Computed values

formula  symmetry  functional  DOS at E$_F$ [per eV per atom]
Ti2Ta5Nb5  C2/m  r2SCAN  1.42
USeS  Pnma, no. 62  r2SCAN  0.016
Ag$_5$Zn$_6$  Immm, no. 71  r2SCAN  0.25
ErAl$_2$Ge$_2$  P$\bar{3}$m1, no. 164  r2SCAN  0.27
Zr$_4$Co$_2$In$_3$Ga$_2$  P2/m, no. 10  r2SCAN  0.37
Ti$_8$NiPd$_3$  P4/mmm, no. 123  r2SCAN  0.61
MgRhZn  Imma, no. 74  r2SCAN  0.36
Pd2Cu2Au3  C2/m  r2SCAN  0.29